Simulation summary

| formula | symmetry | system | functional | result |
|---|---|---|---|---|
| nickel rhodium selenide Ni3RhSe8 | R-3 | (10-11) slab, slab: large | BEEF-vdW, on RPBE's structures | BEEF-vdW sulfur adsorption energy E_ads 0.16 eV |
| Sc4Zr2Nb4GeC8 | R-3m | - | DFT-r2SCAN | magnetization M 0.00 μB/atom |
| calcium rhenium oxide CaReO4 | I4_1/a | (112) slab | DFT-r2SCAN | surface energy per unit area 0.68 J m-2 |
| ZrAlSi | Cmcm | (111) surface | DFT-r2SCAN | surface energy per unit area 1.44 J m-2 |
| Sr8Mn7VSe8O48 | P312 | - | r2SCAN+U | formation energy from the elements -1.86 eV/atom |
| KNi2TiO3(AsO4) | R-3 | - | r2SCAN+U | crystallographic density Dx 4.21 g cm⁻³; energy above the lowest-energy combination of other phases 4 meV atom⁻¹ |
| ZnGa2SnAs4 | I-42m | - | G0W0 with spin-orbit coupling | calculated band gap 0.95 eV |
| aluminium antimonate | Cmmm | - | DFT-HSE06 | calculated band gap 3.82 eV |